First-principles data

| compound | space group | system | functional | frequency of the lowest Γ-point optical mode (negative values denote imaginary frequencies) [1/cm] |
|---|---|---|---|---|
| Au2Ga2S3Se | C2 | on the lattice of Ag2Ga2S3Se | r2SCAN | 35.90 |